Calculated properties

CH4 adsorbed on graphite(0001), coverage 0.77 per nm², intact by r2SCAN+rVV10 => deformation energy of the surface 0.00 eV, deformation energy of the adsorbate 0.00 eV, interaction energy of the deformed adsorbate and surface -0.15 eV, nonlocal dispersion term of the adsorption energy -0.11 eV, zero-point energy change on adsorption 0.02 eV, highest harmonic wavenumber of the adsorbate 3146 cm-1
vitreous CaMgSi2O6, one H2O molecule by rev-vdW-DF2 on r2SCAN+rVV10 geometries (remark: not checked against measurements; a learned potential made the glass; for the intact gas, which may also react with the glass) => solution energy at the lowest site (from the free gas, negative if bound, median over 5 cells) -1.19 eV
cuprite (Cu2O), H_i, net spin 1 μB at charge 0 and 0 μB at charge -1, in a metastable form at charge 0 by HSE (remark: such values missed their lab check) => relaxation energy (charge 0, from the geometry of charge -1) 0.36 eV, relaxation energy (charge -1, from the geometry of charge 0) 0.28 eV
amorphous multicomponent oxide with In, Ga and Zn cations in a mole ratio of 1:3:6, 14 O atoms (those within 4 Å of the defect) at an O vacancy holding one H (charge +1; as H on metal; the missing O was bonded to 1 Ga and 3 Zn; nearest metals Ga at 1.7 Å, Zn at 2.0 Å, Zn at 2.1 Å, Zn at 2.6 Å and Zn at 3.4 Å) by r²SCAN (remark: not checked against measurements; a learned potential made the glass; without the cell's charged background, about 0.2 eV higher per unit of positive charge) => mean initial-state O 1s binding-energy shift (relative to the same atoms without the defect) 0.08 eV
zinc blende GaN with Ca on 8.33% of the cation sites and Sn on 8.33% of the cation sites, stress-free, one quasi-random Ga40Ca4Sn4N48 cell by r²SCAN (remark: not checked against measurements) => energy relative to the wurtzite phase 15.5 meV per formula unit
wurtzite ZnO in P63mc, Cu on Zn's site next to Si on Zn's site, charge +2, spin 1/2, about C1 symmetry, nucleus: Zn with 4 O at 1.96 to 2.00 Å, 3.18 Å from the atom with the most spin by DD-PBE0 on HSE06 geometries (remark: the isotropic part lacks core polarization) => isotropic ⁶⁷Zn hyperfine coupling a 1.79 MHz, axial ⁶⁷Zn hyperfine coupling b (A∥ = a + 2b) 0.69 MHz
vitreous TiO2, reaction Ti-O + HBr → Ti-Br + H-O of one molecule with one Ti-O bond, at one 1.74 Å bond picked as typical, with the attacked Ti bonded to 6 O, and the leaving O to 2 Ti at an angle of 165° to the bond by PBE0-D3(BJ) on r2SCAN+rVV10 geometries (remark: a learned potential made the glass; the molecule splits at another bond first; the attacked bond doesn't fully break) => calculated gap of the cell at Γ (in the product) 4.37 eV
an extra Ti atom in amorphous Ga2O3, charge +4, mean over cells by r2SCAN+rVV10 on r2SCAN geometries (remark: not checked against measurements; a learned potential made the glass; a lower path may be missing) => barrier to migrate 10 Å from its lowest site 5.10 eV
α-cristobalite SiO2(101) surface with 4.9 single silanol groups per nm², Cl atom (in Cl3HOTa; bonded to Ta; Cl-Ta 2.26 Å) of the adsorbed product of the step O-TaCl4* + H2O → O-TaCl3(OH)* + HCl (earlier: TaCl5 binds at O-H and loses Cl as HCl), coverage 0.61 per nm² by r2SCAN ΔSCF on r2SCAN+rVV10 geometries (remark: not checked against measurements; the product may have lower forms) => core-level Cl 2p3/2 binding-energy shift (relative to Cl bonded to Ta in gaseous TaCl5, a mean over 5 such atoms) -0.47 eV, initial-state part of the Cl 2p3/2 shift (relative to Cl bonded to Ta in gaseous TaCl5, a mean over 5 such atoms) 0.03 eV, final-state (screening) part of the Cl 2p3/2 shift (relative to Cl bonded to Ta in gaseous TaCl5, a mean over 5 such atoms) -0.50 eV
gaseous C6H5Cl, name: chlorobenzene by G0W0@ωB97X-D3(BJ)//ωB97X-D3(BJ) (remark: not checked against measurements) => binding energy of occupied level 12 (counted from the highest, with levels of like energy grouped) 20.2 eV, binding energy of occupied level 13 (counted from the highest, with levels of like energy grouped) 23.2 eV, binding energy of occupied level 14 (counted from the highest, with levels of like energy grouped) 24.0 eV, binding energy of occupied level 15 (counted from the highest, with levels of like energy grouped) 25.8 eV, binding energy of occupied level 16 (counted from the highest, with levels of like energy grouped) 27.5 eV
amorphous Si2N2O with 1.7 NH2, 3.4 OH and 3.4 NH per nm², etch step (*NH)(*O)Si(OH)2 + H2O(g) → (*NH)Si(OH)3 + *OH (H2O breaking the Si-O back bond; once the site has reacted with 1 H2O), at the Si that starts bonded to O at 1.62, O at 1.63, O at 1.66 and N at 1.71 Å, whose 1.66 Å bond breaks, 1.18 nm² cell by HSE06-D3(BJ)//r2SCAN+rVV10 (remark: its edge-sharing tetrahedra may be unusually reactive; one patch of a glass that a learned potential made; one site of one small amorphous model; the surface is metastable, as it has a lower form) => calculated gap of the thin slab with its surface states (with the products adsorbed) 5.04 eV
beta-Si3N4, Va_N-Ti_Si, on the N site with 3 Si neighbours at a mean 1.74 Å, net spin 1 μB at charge -2 and 2 μB at charge -3 by DD-r2SCAN + one-dimensional multiphonon theory with HSE06 coupling (remark: the spin is unsure; the repulsion is overstated; such values missed their lab check badly, and real capture can be far faster) => direct multiphonon capture cross-section at 300 K (electron capture at charge -2) 1.7e-20 cm²
InAs in F-43m, in biaxial tension in (110), equal strains in the plane, free along its normal by r²SCAN => strain energy (at 0.8% biaxial strain) 1.3 meV/atom, strain energy (at 2% biaxial strain) 7.9 meV/atom, strain energy (at 4% biaxial strain) 30.8 meV/atom, strain energy (at 6% biaxial strain) 67.3 meV/atom, strain energy (at 8% biaxial strain) 115.4 meV/atom, strain energy (at 10% biaxial strain) 173.1 meV/atom
rutile SnO2 in P42/mnm, Ga on Sn's site next to a vacancy of O, charge +2, spin 1/2, about Cs symmetry by DD-PBE0 on HSE06 geometries => net spin on all the Ga atoms -0.01 electrons, net spin on all the O atoms 1.02 electrons, net spin on all the Sn atoms -0.01 electrons
HfN in Fm-3m, Y dissolved, rich limits set by the pure elements or spontaneous vacancies, ignoring other compounds by PBEsol on r2SCAN geometries (remark: the same calculation in r2SCAN missed its lab check) => equilibrium activation energy of diffusion by Hf vacancies, from its most stable site (Hf-rich) 6.70 eV, equilibrium activation energy of diffusion by Hf vacancies, from its most stable site (N-rich) 4.80 eV
ZB InP, Be_In, in its lowest form at each charge by HSE => relaxation volume (charge -1, Fermi level at the valence band top) -25.6 Å³, relaxation volume (charge -1, Fermi level at the conduction band bottom) -39.7 Å³, slope of the formation energy with tensile biaxial strain in the (001) plane (charge -1, Fermi level at the valence band top) 103 meV/%, slope of the formation energy with tensile strain under uniaxial stress along [110] (charge -1, Fermi level at the valence band top) 51 meV/%
HfZrO4 in Pc, W_Hf-Al_Zr, polar orthorhombic phase, Hf and Zr in alternate (001) planes, charge -2, spin 3/2, about C1 symmetry, nucleus: O with 1 Hf at 2.10 Å, 1 W at 2.10 Å and 1 Zr at 2.11 Å, 2.1 Å from the atom with the most spin by DD-PBE0 on HSE06 geometries (remark: the sign means little, as η is near 1) => quadrupole coupling eQVzz/h of ¹⁷O -2.18 MHz
4H-SiC in P63mc, S on C's site next to a vacancy of C, 4H polytype, charge +1, spin 1/2, on the hexagonal site of C and the quasi-cubic site of C, about Cs symmetry, nucleus: Si with 4 C at 1.87 to 1.90 Å, 3.07 Å from the atom with the most spin, mean of 2 alike by r2SCAN on HSE06 geometries (remark: rough, as it's sensitive to the k-mesh; the isotropic part lacks core polarization) => isotropic ²⁹Si hyperfine coupling a -8.35 MHz, axial ²⁹Si hyperfine coupling b (A∥ = a + 2b) -2.52 MHz
thermal ALD of Ni on Ni(111) from Ni(EtCp)2, then O3, doses: 10 Pa for 2 s then 100 Pa for 10 s, with 5 s purges by a mean-field microkinetic model on optB88-vdW//rev-vdW-DF2 (worse than guessing on published processes) (remark: this model missed its lab check; the growth of metal is probably false, as such processes give oxides; the model has no sink for the precursor's carbon, so any that stays limits growth; no sign that the precursor is stable; saturation is unsure, as dense layers rebuild the surface) => highest temperature of the ALD window (scanned from 50 to 400 °C) 400 °C
amorphous gallium zinc oxide with an atomic Ga:Zn ratio of 1:1, O atom (neighbours Ga at 1.93 Å (which has 4 O), Zn at 2.00 Å (4 O), Zn at 2.04 Å (4 O), Ga at 2.14 Å (4 O); 2.56 Å from the defect) at an O vacancy holding one H (charge +1; as H on metal; the missing O was bonded to 3 Ga; nearest metals Ga at 1.9 Å, Ga at 2.4 Å, Ga at 2.8 Å, Zn at 2.9 Å and Zn at 3.4 Å) by LAK ΔSCF on r2SCAN geometries (remark: not checked against measurements; a learned potential made the glass; without the cell's charged background, about 0.2 eV higher per unit of positive charge) => core-level O 1s binding-energy shift (relative to its element's mean in the defect-free film) 0.36 eV
SiO2 on the (110) surface of Si0.75Ge0.25 constrained in plane to the silicon lattice, O dangling bond (backed by one Si) with F in place of the O (charge 0; 5.8 Å into the amorphous SiO2 from the interface; nearest its centre are F at 0.0 Å, Si at 1.6 Å and O at 2.6 Å) in a stack by PBEsol on HSE06 geometries (remark: atoms' shifts narrowly missed their lab check; one small model of the interface) => initial-state O 1s binding-energy shift caused by the defect (one atom 4.2 Å from the defect's centre) 0.01 eV
tetragonal SrTiO3 in I4/mcm, Ni_Ti, net spin 1 μB at charge -1 and 2 μB at charge -2 by HSE06 + one-dimensional multiphonon theory (remark: one charge is never the lowest (negative U); a lower electronic state was found; depends on the cell's size; may include a distortion of the host itself; other routes probably dominate; such values missed their lab check badly, and real capture can be far faster) => direct multiphonon capture cross-section at 300 K (hole capture at charge -2) 2e-15 cm², direct multiphonon capture cross-section at 150 K (hole capture at charge -2) 3.6e-15 cm², direct multiphonon capture cross-section at 450 K (hole capture at charge -2) 1.4e-15 cm², direct multiphonon capture coefficient at 300 K (hole capture at charge -2) 1.3e-08 cm³/s, activation energy of the capture cross-section near 300 K (hole capture at charge -2) -0.02 eV
A-La2O3, H_i-Y_La, charge -1, Cs symmetry, local vibrational mode: the 3rd highest of 4 by RPBE at r2SCAN's lattice => harmonic wavenumber (70-site cell, one k-point) 734 cm-1
the aqueous reaction H2O + Si(OH)(GeH3)2(SiH3) → Si(OH)2(GeH3)(SiH3) + GeH4, undissociated molecules at 1 mol/L in pure water, no explicit solvent by DLPNO-CCSD(T)/CBS//B3LYP-D4 plus ωB97M-V/SMD solvation (remark: checked against only a few measurements) => Gibbs energy of reaction at 25 °C -79.4 kJ/mol
Ho-substituted polar orthorhombic HfO2 with Ho on 12.5% of cation sites and 3.12% of the O sites vacant to compensate it, stress-free, one quasi-random Hf28Ho4O62 cell by HSE06 on r2SCAN+rVV10 geometries (remark: not checked against measurements; 4f levels left out) => calculated band gap (counting any defect levels) 5.4 eV
gaseous Cr(C2H4)(CO)4, name: tetracarbonyl(ethylene)chromium by PBE0-D3(BJ)//ωB97X-D3(BJ) (remark: not checked against measurements; the double hybrid and the other functionals disagree; a ground state's spin is unsure) => adiabatic ionization energy 7.47 eV
gaseous MnCp(CO)2(N2), name: dicarbonyl(cyclopentadienyl)(dinitrogen)manganese by ωB97M-V without VV10//ωB97X-D3(BJ) => dipole moment 2.35 D
adsorbate-free Ge(100) with buckled Ge-Ge dimers in a p(2×2) arrangement, surface Ge atom (bonded to 3 Ge, and to Cl of the adsorbate; 0.5 Å below the adsorbate-free surface's top heavy atom) beside reacted SiH3Cl (split into SiH3 (on Ge) and Cl (on Ge)), coverage 0.78 per nm² by r2SCAN+rVV10 (remark: other products may be lower) => shortest bond length Ge-Ge 2.46 Å, longest bond length Ge-Ge 2.51 Å, bond length Ge-Cl (to the adsorbate) 2.20 Å
amorphous indium gallium oxide with an atomic In:Ga ratio of 3:1, O atom (bonded to 4 In; 1.86 Å from the defect) at an O vacancy (charge +2; the missing O was bonded to 3 In and 1 Ga; nearest metals In at 2.0 Å, In at 2.0 Å, Ga at 2.2 Å, In at 2.6 Å and Ga at 3.7 Å) by r²SCAN (remark: not checked against measurements; a learned potential made the glass; without the cell's charged background, about 0.2 eV higher per unit of positive charge; with the core hole its sign may differ) => initial-state O 1s binding-energy shift (relative to its element's mean in the defect-free film) 0.46 eV, initial-state O 1s binding-energy shift (relative to the same atom without the defect) -0.05 eV
aqueous Si(SiH3)3–Cl + H3O⁺ acid hydrolysis reaction (Si–Cl cleavage, cluster model of Si following a halogen etch), no further explicit waters, etchant at 1 mol/L, direct path with no adduct by PBE0-D3(BJ)/SMD//B3LYP-D4 (remark: this method missed its lab check; with so few waters the separated reactants lie too high, so the etchant seems too reactive) => Gibbs energy of the reactant complex relative to the separated reactants (25 °C) 24.2 kJ/mol, Gibbs energy of the transition state relative to the separated reactants (Si-O forms, Si-Cl breaks and H transfer, 25 °C) 185.2 kJ/mol, Gibbs energy of the product complex relative to the separated reactants (25 °C) 70.1 kJ/mol
amorphous indium zinc oxide with an atomic In:Zn ratio of 1:1, In atom (bonded to 6 O at 2.04 to 2.48 Å), defect-free, quenched sample 7 by r²SCAN (remark: such values missed their lab check, which had only other elements; a learned potential made the glass) => quadrupole coupling C_Q of ¹¹⁵In -397 MHz, field-gradient asymmetry η 0.07
adsorbed SiH3SiH2 on Si-terminated TaSi2(10-12) carrying 7.9 pre-adsorbed Br per nm², 1.53 nm² cell by r2SCAN+rVV10//rev-vdW-DF2 (remark: the same calculation in rev-vdW-DF2 missed its lab check on clean surfaces; the surface itself rearranges; an adsorbed state may be short-lived; the layer has a lower arrangement that the search missed; may include a further rebuilding of the surface; the clean surface was searched harder than the layer) => change in adsorption energy from the clean surface (positive if weaker) 2.23 eV